Within HSE06, Ga on Mg's site next to interstitial H in MgO (Fm-3m) (charge -1, spin 1/2, about C3v symmetry, nucleus: Mg with 1 H at 1.84 Å and 6 O at 2.11 to 2.25 Å, 2.88 Å from the atom with the most spin, mean of 3 alike) (remark: this charge is never the stable one) is found to have a quadrupole coupling eQVzz/h of ²⁵Mg of -3.42 MHz, a field-gradient asymmetry η of 0.08, a net spin on the atom (in its Voronoi cell) of 0.004 electrons, a net s spin on the atom (in its PAW sphere) of 0.001 electrons, a net p spin on the atom (in its PAW sphere) of 0.002 electrons and a net d spin on the atom (in its PAW sphere) of 0.001 electrons.